When the (10-10) surface of Y2FeCo3 (space group P63/mmc) (4.4 Å film) is calculated with HISS, the calculated band gap is 0.00 eV.
We ran PBEsol+DMFT on Rh2CoSe6 (space group C2/m) and found that its largest lasting moment of a d shell in the paramagnet is 0.238 μB, its largest instantaneous moment of a d shell is 1.390 μB and its mass enhancement of the quasiparticles is 1.258.